1. Mg2TaN3 in #15, (100) facet, MgN-terminated, with TaN beneath, from the bulk band edges: hybrid DFT (HSE06) EA 1.73 eV
2. AgAl3As2Te2 in #115, Si substituting for Al (Si_{Al}), defect at 1d (0, 0, 0.5), synthesis conditions under which it forms most readily: r2SCAN+rVV10 with HSE06 band edges defect formation energy at the valence band maximum (q = +1) 0.11 eV, defect formation energy at the valence band maximum (q = -1) 2.55 eV